Task: estimate the LAK ΔSCF on r2SCAN geometries result for a metal with a share of the trapped electrons at interstitial H (charge -1; with two electrons trapped on metals) in amorphous InZnO_x (In/Zn = 5/1) (remark: not checked against measurements; a learned potential made the glass; without the cell's charged background, about 0.2 eV higher per unit of positive charge; most sites may ionize in a larger cell; most sites include a lasting rearrangement of the glass; most sites are probably less stable than at charge +1).
Answer: core-level In 3d binding-energy shift (relative to its element's mean in the defect-free film, mean over 13 sites where that is In) -0.41 eV, core-level In 3d binding-energy shift (relative to its element's mean in the defect-free film, lowest of 13 sites where that is In) -0.77 eV, core-level In 3d binding-energy shift (relative to its element's mean in the defect-free film, highest of 13 sites where that is In) -0.11 eV, core-level In 3d binding-energy shift (relative to its element's mean in the defect-free film, mean over the 4 sites where it's bonded to 3 O) -0.32 eV, core-level In 3d binding-energy shift (relative to its element's mean in the defect-free film, mean over the 3 sites where it's bonded to 4 O) -0.55 eV and core-level In 3d binding-energy shift (relative to its element's mean in the defect-free film, mean over the 6 sites where it's bonded to 5 O) -0.39 eV

Task: estimate the r2SCAN+rVV10 result for wurtzite-phase AlN in which phosphorus occupies 2.08% of the anion positions (no applied stress or strain, modeled with an Al48PN47 cell) (remark: not checked against measurements).
Answer: lattice constant a 3.119 Å and lattice constant c 4.999 Å

Task: estimate the r2SCAN ΔSCF on r2SCAN+rVV10 geometries result for a Ta atom (in Cl2Ta; bonded to 2 Cl, and to 3 O of the surface) of the adsorbed product of the step O-H* + (O)2TaCl3* → (O)3TaCl2* + HCl (earlier: TaCl5 binds at O-H and loses Cl as HCl, then the grafted group loses Cl as HCl to another O-H) on amorphous SiO2 with a surface OH density of 4.1 nm⁻² (adsorbed at a surface density of 0.69 × 10¹⁴ per cm²) (remark: its lab check passed, but had no case like this; one small patch, and a learned potential made the glass; the surface is metastable, as it has a lower form; its calibration, in a metal, may not carry over; the product may have lower forms; less sure for a transition metal in a compound).
Answer: core-level Ta 4f7/2 binding energy (from the vacuum level of the adsorbate-free surface, calibrated to one measured line) 33.27 eV

Task: estimate the scalar-relativistic r2SCAN result for an isolated pair of neutral Ga and Te atoms (lowest electronic state found, spin-unrestricted).
Answer: expectation value of S² (0.3 Å apart) 0.75, expectation value of S² (0.35 Å apart) 0.75, expectation value of S² (0.45 Å apart) 3.76, expectation value of S² (0.5 Å apart) 3.75, expectation value of S² (0.6 Å apart) 0.84 and expectation value of S² (0.7 Å apart) 0.76